DFT results

Crystal  Symmetry  Case  Theory  Remark  Surface energy [J/m2]
CaFe2Al8Si2  Cmcm  (100) surface, no spin  DFT (r2SCAN)  -  1.18
monoclinic I2NbS2(001) slab  C2/m, #12  -  r²SCAN+D4  -  0.09
trigonal I2Mg2S(01-13) slab  P-3m1, #164  -  r²SCAN+rVV10  -  0.23
cubic Ge2Ir2OsTi2(110) slab  F-43m, #216  -  DFT (r2SCAN)  may be polar  2.07
orthorhombic lithium iron phosphate(101) slab  Pnma, #62  -  DFT (r2SCAN)  -  0.70
tetragonal Hf2Te3(100) slab  P-4m2, #115  -  rev-vdW-DF2  -  0.33
monoclinic CsP2RbSn2(10-1) slab  P21/m, #11  -  DFT (r2SCAN)  -  0.19
monoclinic Ca5CuO6(111) slab  C2/m, #12  -  r²SCAN+U+rVV10  -  1.07
orthorhombic C2TaU(102) slab  Pnma, #62  -  DFT (r2SCAN)  -  2.45
monoclinic La2N3Ti(11-1) slab  C2/c, #15  -  DFT (r2SCAN)  -  1.19
hexagonal BePTi(10-13) slab  P63/mmc, #194  -  DFT (r2SCAN)  -  0.97
rhombohedral As3Cu2Zr2(0001) slab  R-3m, #166  -  DFT (r2SCAN)  -  0.49
orthorhombic CaGa2Pt(170) slab  Cmcm, #63  -  DFT (r2SCAN)  -  1.01
FePd7  I4/mmm  (112) surface  DFT (r2SCAN)  -  1.76
Al4BiSb3  Pmn21  (210) surface  r²SCAN+rVV10  -  0.63
rhombohedral La3Si2(11-20) slab  R-3, #148  -  DFT (r2SCAN)  -  0.88
cubic Al2HgO4(100) slab  Fd-3m, #227  -  DFT (r2SCAN)  -  0.94
B20 iron monosilicide(201) slab  -  no spin  DFT (PBEsol)  -  2.99
Cr2GeC MAX phase  P63/mmc  (10-10) surface  DFT (PBEsol)  -  1.79
Li2BaMg2Si2  R-3m  (01-12) surface  r²SCAN+rVV10  -  0.81
hexagonal Al3ErPt2(10-10) slab  P6/mmm, #191  -  DFT (r2SCAN)  -  1.61
tetragonal AgK2O4Sb(211) slab  P4/mmm, #123  -  DFT (r2SCAN)  -  0.74
Zn2SnS4  I-4  (211) surface  DFT (r2SCAN)  -  0.60
trigonal Pt3Rh4Se13(0001) slab  P-3, #147  -  r²SCAN+rVV10  -  0.40
tetragonal Ca5Ga19Si(130) slab  I4, #79  -  DFT (r2SCAN)  -  0.74
tetragonal SrHfO3  I4/mcm  (001) surface  DFT (r2SCAN)  -  1.34
hexagonal beryllium tungstate(10-11) slab  P6422, #181  -  DFT (r2SCAN)  -  0.61
TiGeO4  P2/c  (110) surface  DFT (r2SCAN)  -  1.15
tetragonal Ga5IrTi(100) slab  P4/mmm, #123  another cut  DFT (r2SCAN)  -  0.94
rhombohedral BS2Ta2(0001) slab  R-3m, #166  -  r²SCAN+rVV10  -  0.21
rhombohedral AgBr3Cd(10-14) slab  R-3, #148  -  DFT (r2SCAN)  perhaps lowered by a distortion  0.13
Li2ZnF4  P4122  (001) surface  DFT (r2SCAN)  -  0.56